optB88-vdW//rev-vdW-DF2 gives the reaction Ru(EtCp)(dmpd)* + O* → Ru(CH3C(CH2)CC(CH2)CH3)(EtCp)* + OH* on Ru(10-11) (dmpd: 2,4-dimethylpentadienyl) (remark: the same calculation in rev-vdW-DF2 missed its lab check) an activation barrier from reactants adsorbed at infinite separation of 1.74 eV.
RPBE//rev-vdW-DF2 gives the step in which adsorbed CH₂CCH and adsorbed O react to give adsorbed CHCCH and adsorbed OH on Mo(110) an activation barrier from reactants adsorbed at infinite separation of 1.72 eV.
r2SCAN+rVV10//rev-vdW-DF2 gives the step in which adsorbed CH₂CHC and adsorbed O react to give adsorbed CHCHC and adsorbed OH on Co(0001) (remark: the same calculation in rev-vdW-DF2 missed its lab check; its magnetic state may differ from rev-vdW-DF2's) an activation barrier from reactants adsorbed at infinite separation of 1.21 eV.
optB88-vdW//rev-vdW-DF2 gives the MoCl₅* + H* -> MoCl₄* + HCl* step on the Si-terminated tetragonal MoSi₂(112) slab (remark: the same calculation in rev-vdW-DF2 missed its lab check; only an estimate, as no saddle converged) an activation barrier from reactants adsorbed at infinite separation of 1.83 eV.